| crystal | space group | system | theory | result |
|---|---|---|---|---|
| (100) CaCu₂GeSe₄ surface | I-42m, #121 | 6.1 Å thick layer | r2SCAN | surface energy γ 0.61 J/m^2 |
| MgTl₂SiTe₂Se₂ | C2, #5 | - | TASK | computed bandgap energy 1.69 eV |
| (11-20) Ba₆IrPt surface | R-3, #148 | 7.6 Å thick layer | r2SCAN | electronic density of states near the Fermi level (within about 0.2 eV) 0.992 states/eV per atom |
| TaPd | P4/nmm | Ti substituting for Pd, 1 in 16 | r2SCAN+SOC | electronic density of states near the Fermi level (within about 0.4 eV) 0.653 states/eV per atom |